Computed values

TiAuIn [P63/mmc] was studied in r2SCAN, where its formation enthalpy equals -0.3 eV per atom. Within r2SCAN, SrB₂O₃F₂ [P2₁/c, no. 14] is found to have a formation enthalpy of -3.2 eV per atom.